- HCOOH* dissociation into CHOH* + O* on the Mo(321) surface at an acac coverage of 1.8 nm⁻², 1.67 nm² cell, acac: acetylacetonate: optB88-vdW//rev-vdW-DF2 (remark: the same calculation in rev-vdW-DF2 missed its lab check on clean surfaces' barriers; the layer has a lower arrangement that the search missed; any barrier to entering the layer is left out) energy of the transition state relative to the gas-phase reactant -1.12 eV